Simulation summary

| Formula | Space group | Theory | DOS near E_F (about ±0.4 eV) [states/eV per atom] | BaMgAuSi2–BaMgAuGe2 mixing energy (I-4m2 endmembers as reference) [meV per atom] |
|---|---|---|---|---|
| Ba2Mg2Au2SiGe3 | C2 | DFT (r2SCAN) | 0.268 | -3.158 |